Computed values

formula	space group	system	expt.	functional	remark	result
FeCo$_2$MnNi$_4$	No. 115	-	-	r2SCAN	-	magnetic moment 1.54 μB per atom
WTi3Si2Ge2	Pm	-3.6% biaxial strain in the (001) plane, other dimensions held	-	PBEsol	-	E(ε) − E(0) 46.03 meV/atom; mean biaxial stress (tension positive) -14.14 GPa
CaHgGeSe$_3$	No. 174	-	-	PBEsol	-	calculated E$_g$^dir 1.081 eV
V2MnO3F3	Pmn21	-	-	PBE+U	-	enthalpy of formation -2.70 eV/atom
EuPdCdCu	F-43m	-	-	PBE	-	calculated energy band gap 0.00 eV
Sc7InN8	Cmmm	-	-	r2SCAN	-	lattice parameter a 6.393 angstrom; b-axis length 18.15 angstrom; c 3.206 angstrom; density ρ 4.835 g/cm3; mean nearest-neighbour distance 2.241 angstrom
L10 NiFe	-	+0.75% uniaxial strain along [001]	unstrained Fe0.5Ni0.5 (alloy, Fm-3m): ordered moment 2.54 μB (single crystal, for Fe, 300 K, disordered, neutron scattering)	PBE	-	mean density of states in a window of roughly ±0.2 eV centred on E$_F$ 0.629 states/eV per atom; avg. Fermi velocity v$_F$ 4.624 10⁵ m/s; electron spin polarization in an energy window around E$_F$ -47.85 %; largest local spin magnetic moment μ$_{spin}$ 2.697 Bohr magnetons; E(ε) − E(0) 0.347 meV/atom; stress along the uniaxial loading direction (positive for tension) 1.585 GPa
Sc2TaNbO8	I-4	-1% biaxial strain in the (001) plane	-	r2SCAN	-	cell volume per atom 10.7 Å3/atom
BST 50/50	No. 160	+2% biaxial strain in the (0001) plane, other dimensions held	-	PBEsol	without LO-TO splitting	highest Γ-point phonon frequency 766 1/cm
Co5Cu	P-6m2	-	-	LDA	-	calculated energy band gap 0.00 eV
cubic perovskite caesium cadmium fluoride	No. 221	+1% uniaxial strain along [110]	unstrained CsCdF3 (perovskite (cubic), Pm-3m): density 5.639 g/cm³ (298 K, X-ray)	PBEsol	-	density ρ 5.598 g/cm3; mean nearest-neighbour distance 2.418 angstrom; minimum first-shell distance around Cs 3.146 angstrom; maximum first-shell bond length around cesium 3.193 angstrom; mean lateral strain ε$_{lat}$ -0.330 %
RbAgO	No. 139	-0.5% biaxial strain in the (100) plane	-	WC	-	directionally averaged hole effective mass (harmonic mean) 3.590 mₑ; E(ε) − E(0) 0.203 meV/atom; mean biaxial stress (tension positive) -0.272 GPa